{"compound": "amorphous SiO2 with 4.1 OH per nm²", "system": "reaction O-H* + RuO4 → O-RuO3(OH)* at a full inhibitor layer of acetic acid (bound by AcOH + OH* → C2H3O2* + H2O; 3.4 per nm²), less one molecule per cell,, 1.45 nm² cell, gas at 10 Pa", "method": "transition-state theory on optB88-vdW//r2SCAN+rVV10", "remark": "not checked against measurements; one patch of a glass that a learned potential made; the slab has a lower form; with estimated vibrations", "log10 of the first-order rate constant for reaction of the adsorbed species, in s⁻¹, at 250 °C": 0.1}